First-principles data

Calculations on electrons in Zr2TiSe6 [C2/m] with r2SCAN with spin–orbit coupling (remark: The undoped crystal's own electrons and holes change the coefficient by 10 μV/K or more up to 10¹⁹ per cm³ at 300 K, up to 10²⁰ at 600 K and up to 10²⁰ at 900 K, and the second set's often at heavier doping and lower temperature too. Those values, of which some even have their sign reversed, hang on the gap, and on giving electrons and holes the same relaxation time. r2SCAN usually makes a gap too narrow. HSE06 gives these bands a gap of 0.47 eV) yield a Seebeck coefficient at 300 K (doping 1e+18 per cm³) of 18 μV/K, a Seebeck coefficient at 300 K (doping 1e+19 per cm³) of -285 μV/K, a Seebeck coefficient at 300 K (doping 1e+20 per cm³) of -208 μV/K and a Seebeck coefficient at 300 K (doping 1e+21 per cm³) of -71 μV/K.
With r2SCAN with spin–orbit coupling, we obtain for holes in the valence band of NdSF [P4/nmm, #129] a Seebeck coefficient at 300 K (doping 1e+18 per cm³) of 511 μV/K, a Seebeck coefficient at 300 K (doping 1e+19 per cm³) of 317 μV/K, a Seebeck coefficient at 300 K (doping 1e+20 per cm³) of 154 μV/K and a Seebeck coefficient at 300 K (doping 1e+21 per cm³) of 68 μV/K.
Calculations on holes in the valence band of KBiO₂ [C2/c, #15] with r2SCAN with spin–orbit coupling yield a Seebeck coefficient at 300 K (doping 1e+18 per cm³) of 591 μV/K, a Seebeck coefficient at 300 K (doping 1e+19 per cm³) of 394 μV/K, a Seebeck coefficient at 300 K (doping 1e+20 per cm³) of 206 μV/K and a Seebeck coefficient at 300 K (doping 1e+21 per cm³) of 78 μV/K.
With HSE06 with spin–orbit coupling, we obtain for n-type conduction in high-temperature Ba₃Y(BO₃)₃ a Seebeck coefficient at 300 K (doping 1e+18 per cm³) of -489 μV/K, a Seebeck coefficient at 300 K (doping 1e+19 per cm³) of -309 μV/K, a Seebeck coefficient at 300 K (doping 1e+20 per cm³) of -185 μV/K and a Seebeck coefficient at 300 K (doping 1e+21 per cm³) of -69 μV/K.